DFT results

Ta3W2Mo (Cmmm) | PET-OMAD-S (machine-learned potential) | ΔEf: -0.11 eV/atom
Pd2Co3Fe (No. 156) | PBEsol | ΔEf: 0.09 eV/atom
SnInAu4Sb2 (No. 139) | MS-B86bl (remark: doubtful: it includes the strain energy of another functional's geometry) | ΔEf: -0.14 eV/atom
VNb3B4 (No. 8) | r²SCAN-L (remark: doubtful: it includes the strain energy of another functional's geometry) | ΔEf: -0.76 eV/atom
AuCaSrP (No. 8) | PBEsol+D3(BJ) | ΔEf: -0.80 eV/atom
TaSc2B2 (No. 15) | vdW-DF-cx (remark: doubtful: it includes the strain energy of another functional's geometry) | ΔEf: -0.21 eV/atom
RhAg2Ir4 (No. 63) | r²SCAN+SOC (remark: doubtful: it includes the strain energy of another functional's geometry) | ΔEf: 0.25 eV/atom
MgCaSr10Ba12 (No. 12) | WC (remark: doubtful: it includes the strain energy of another functional's geometry) | ΔEf: 0.08 eV/atom